Computed values

| crystal | symmetry | method | lattice constant a [Å] | lattice constant c [Å] |
|---|---|---|---|---|
| Pd9In2Sb | P4/mmm, tetragonal | r2SCAN | 3.996 | 12.06 |